DFT results

| compound | system | theory | remark | segregation energy E(atomic layer 3) − E(atomic layer 9) [eV] | E$_{seg}$ (atomic layer 9 → 5, negative = favorable) [eV] | ΔE$_{seg}$, 9th → 7th atomic layer (< 0 if favourable) [eV] |
|---|---|---|---|---|---|---|
| clean GaAs(001)-c(4×4)β, strained by +3.0% in its plane | neutral In atom on Ga's site, surface supercell of 1.35 nm² | RPBE//r²SCAN+rVV10 | r2SCAN+rVV10 missed its lab check | -0.23 | -0.04 | -0.04 |
| clean GaAs(001)-c(4×4)β, strained by −3.0% in its plane | neutral Si atom on Ga's site, surface supercell of 1.20 nm² | rev-vdW-DF2//r²SCAN+rVV10 | r2SCAN+rVV10 missed its lab check | -0.67 | -0.29 | -0.12 |